At the r²SCAN level, germanium antimonide (GeSb) (Fm-3m) shows a computed energy gap of 0.00 eV.

At the HSE level, ZnI2 (I-42d) shows a computed energy gap of 3.99 eV. Experiment gives ZnI2 (I41/acd) a band gap of 4.75 eV.